Computed values

Calculations on orthorhombic FeRu$_{3}$Co$_{2}$Ni$_{2}$ (space group No. 42) with HSE yield a density of states within about 0.4 eV of the Fermi level of 0.432 states/eV per atom, a spin polarisation near the Fermi level of -6.41 % and a largest spin moment on one atom of 3.293 μB.
Calculations on As substituting for Ge in Fe12CoGe3 (space group Pm-3m) (1 in 6) with OFR2 yield a density of states within about 0.4 eV of the Fermi level of 0.887 states/eV per atom, a spin polarisation near the Fermi level of -27.37 %, a net spin moment of the cell of 52.71 μB and a largest spin moment on one atom of 2.488 μB.
Calculations on tetragonal Ru$_{4}$Co$_{5}$ (space group No. 139) with HSE yield a density of states within about 0.4 eV of the Fermi level of 0.588 states/eV per atom, a spin polarisation near the Fermi level of -11.42 % and a largest spin moment on one atom of 2.136 μB.
With GGA-PBEsol, we obtain for a neutral missing Ir atom ($\mathrm{V_{Ir}}$) (site 1 of 2) in trigonal RuIrPd (space group No. 156) (54-atom cell) a density of states within about 0.4 eV of the Fermi level of 1.086 states/eV per atom.
Calculations on hexagonal ZrTiSn (space group No. 189) with r2SCAN+SOC yield a density of states within about 0.4 eV of the Fermi level of 0.690 states/eV per atom.
With OFR2, we obtain for a Cd substitutional on Ga ($\mathrm{Cd_{Ga}}$) (4-fold site) in tetragonal Ga$_{3}$S$_{4}$ (space group No. 141) (1 in 12) a density of states within about 0.4 eV of the Fermi level of 0.235 states/eV per atom.
Calculations on a V_Y⁰ center (next to 2 P, 1 Si and 3 Te) in Y4SiPTe2 (space group P2/m) (32-atom cell) with r²SCAN yield a density of states within about 0.4 eV of the Fermi level of 0.164 states/eV per atom.
Calculations on tetragonal Ru$_{2}$AlSi (space group No. 123) with HSE yield a density of states within about 0.4 eV of the Fermi level of 0.284 states/eV per atom.